{"compound": "Ru₃Cu", "space_group": "No. 25", "method": "r²SCAN+rVV10", "ΔHf [eV atom⁻¹]": 0.24}
{"compound": "PtCo₂NiSi₄", "space_group": "No. 6", "method": "PET-OMat-S (machine-learned potential)", "softest optical mode frequency at q = 0 (negative if unstable) [1/cm]": 109.7}
{"compound": "GeSSe", "space_group": "No. 156", "method": "rev-vdW-DF2", "Voigt–Reuss–Hill shear modulus [GPa]": 15.24, "VRH Young's modulus [GPa]": 39.99, "elastic modulus C11 [GPa]": 88.88, "elastic modulus C12 [GPa]": 43.71, "elastic modulus C13 [GPa]": 21.25, "elastic modulus C33 [GPa]": 30.13}
{"compound": "Ta₂Nb₄AsP₅", "space_group": "No. 8", "system": "+1% uniaxial strain along [010]", "method": "PET-MAD-S 1.6 (machine-learned potential)", "elastic strain energy [meV/atom]": 1.074, "uniaxial stress (+ tensile, − compressive) [GPa]": 2.147}
{"compound": "Ga₂Se₃", "space_group": "No. 167", "measured": "Ga2Se3 (phase not stated): band gap = 1.9 eV", "method": "GGA-PBEsol", "calculated bandgap energy [eV]": 0.00}
{"compound": "Y₂GaAlO₆", "space_group": "No. 146", "method": "MACE-MPA-0 (machine-learned potential)", "Voigt–Reuss–Hill shear modulus [GPa]": 62.33, "VRH Young's modulus [GPa]": 166.0, "elastic modulus C11 [GPa]": 272.0, "elastic modulus C12 [GPa]": 140.8, "elastic modulus C13 [GPa]": 96.72, "elastic modulus C33 [GPa]": 269.9}
{"compound": "rock-salt CaSe", "space_group": "No. 225", "system": "-0.75% uniaxial strain along [110]", "method": "GGA-PBE", "volume per atom [A^3/atom]": 26.4}
{"compound": "ordered InSe₀.₅S₀.₅", "space_group": "No. 187", "system": "-2% biaxial strain in the (0001) plane", "method": "PBE0@PBE", "calculated bandgap energy [eV]": 2.34}
{"compound": "Cd₄S₂SeTe", "space_group": "No. 156", "system": "+1.2% shear strain between [0001] and [1-100]", "method": "GGA-PBEsol", "elastic strain energy [meV/atom]": 0.137, "shear stress τ [GPa]": 0.146}
{"compound": "GeSe", "system": "two-dimensional (2D) nanosheet, +1.5% biaxial strain in its plane", "method": "GGA-PBE", "VBM depth below vacuum [eV]": 4.73}
{"compound": "Hf₃ZrC₂N₂", "space_group": "No. 12", "method": "GGA-PBE", "lattice parameter along the a axis [Å]": 10.81, "b [Å]": 3.261, "unit-cell parameter c [Å]": 5.644, "crystallographic density Dx [g/cm3]": 11.51, "nearest-neighbor distance averaged over all atoms [Å]": 2.282, "angle between the a and c axes of the conventional cell [°]": 100.0}
{"compound": "In3GaTe2Se2", "space_group": "F222", "method": "HSEsol", "calculated bandgap energy [eV]": 0.40}
{"compound": "Zn8S7Se", "space_group": "P3m1", "system": "-0.75% biaxial strain in the (0001) plane", "method": "GGA-PBE", "elastic strain energy [meV/atom]": 1.322, "average of the two in-plane principal stresses (tension taken as positive) [GPa]": -1.097}
{"compound": "TaZrTi2Si8", "space_group": "Amm2", "method": "r²SCAN", "crystallographic density Dx [g/cm3]": 5.492, "nearest-neighbor distance averaged over all atoms [Å]": 2.513, "lattice parameter along the a axis [Å]": 7.192, "b [Å]": 3.565, "unit-cell parameter c [Å]": 13.97, "average distance from the Ta site to its 10 nearest neighbors [Å]": 2.741}
{"compound": "fcc Ni", "measured": "ordered moment = 0.6 μB (fcc, for Ni, 0 K, neutron diffraction)", "method": "optB88-vdW", "D(E) averaged from about 0.2 eV below to about 0.2 eV above EF [states/eV per atom]": 1.703, "avg. Fermi velocity vF [10⁵ m/s]": 2.787, "DOS spin polarization near EF [%]": -79.64, "maximum local spin moment [Bohr magnetons]": 0.592}
{"compound": "half-Heusler ZrPtGe", "space_group": "No. 216", "system": "on the lattice of TiPtGe", "method": "HSEsol", "calculated minimum direct band gap [eV]": 2.556}
{"compound": "K₂VNbS₆", "space_group": "No. 83", "system": "at 6 GPa", "method": "MACE-MPA-0 (machine-learned potential)", "volume per atom [A^3/atom]": 20.2}
{"compound": "SrCuOS", "space_group": "Pmmm", "method": "MACE-MPA-0 (machine-learned potential)", "volume per atom [A^3/atom]": 18.5}
{"compound": "ordered W₀.₅Mo₀.₅Se₂", "space_group": "No. 187", "system": "+2% biaxial strain in the (0001) plane", "method": "PET-MAD-S 1.6+D3(BJ) (machine-learned potential)", "elastic strain energy [meV/atom]": 10.26, "average of the two in-plane principal stresses (tension taken as positive) [GPa]": 3.853}
{"compound": "ReWMoO₉", "space_group": "No. 10", "method": "RPBE", "D(E) averaged from about 0.4 eV below to about 0.4 eV above EF [states/eV per atom]": 0.127}
{"compound": "PbBi", "space_group": "No. 12", "system": "-0.5% uniaxial strain along [100]", "method": "GGA-PBE", "D(E) averaged from about 0.2 eV below to about 0.2 eV above EF [states/eV per atom]": 0.553, "elastic strain energy [meV/atom]": -0.026, "uniaxial stress (+ tensile, − compressive) [GPa]": -0.051}
{"compound": "4H-SiC", "space_group": "No. 186", "system": "-1.5% biaxial strain in the (0001) plane", "method": "CHGNet 0.3.0+D3(BJ) (machine-learned potential)", "elastic strain energy [meV/atom]": 5.739, "average of the two in-plane principal stresses (tension taken as positive) [GPa]": -6.100}
{"compound": "AgScF₄", "space_group": "No. 166", "method": "rSCAN", "volume per atom [A^3/atom]": 12.9}
{"compound": "CdVO₃", "space_group": "No. 99", "system": "on the lattice of PbVO3", "method": "GGA-PBEsol", "D(E) averaged from about 0.2 eV below to about 0.2 eV above EF [states/eV per atom]": 0.355, "DOS spin polarization near EF [%]": 76.90, "maximum local spin moment [Bohr magnetons]": 0.532}
{"compound": "ZrNbN₂", "space_group": "No. 123", "system": "+2.4% biaxial strain in the (001) plane", "method": "GGA-PBE", "volume per atom [A^3/atom]": 11.9}
{"compound": "ordered PdTe₀.₅Se₁.₅", "space_group": "No. 4", "method": "GGA-PBE", "D(E) averaged from about 0.4 eV below to about 0.4 eV above EF [states/eV per atom]": 0.564}
{"compound": "calcite-type FeBO3", "space_group": "R-3c", "system": "+1.6% uniaxial strain along [0001]", "method": "MACE-MPA-0 (machine-learned potential)", "remark": "not the ground state", "elastic strain energy [meV/atom]": 1.346, "uniaxial stress (+ tensile, − compressive) [GPa]": 2.862}
{"compound": "CsKMgSe₂", "space_group": "No. 115", "method": "PBEsol+SOC", "remark": "doubtful", "hole effective mass (harmonic mean over directions) [m_0]": 1.300}
{"compound": "Co2C", "space_group": "Pnnm", "method": "GGA-PBEsol", "D(E) averaged from about 0.2 eV below to about 0.2 eV above EF [states/eV per atom]": 0.921}
{"compound": "BaSrTbTaO₆", "space_group": "No. 216", "method": "GGA-PBE", "maximum local spin moment [Bohr magnetons]": 5.786}
{"compound": "Mo2Ti2CN", "space_group": "Pm", "method": "rev-vdW-DF2", "D(E) averaged from about 0.2 eV below to about 0.2 eV above EF [states/eV per atom]": 0.590}
{"compound": "GeV4C4Sn", "space_group": "Imm2", "method": "GGA-PBE", "D(E) averaged from about 0.2 eV below to about 0.2 eV above EF [states/eV per atom]": 0.638, "DOS spin polarization near EF [%]": 19.44, "maximum local spin moment [Bohr magnetons]": 1.840}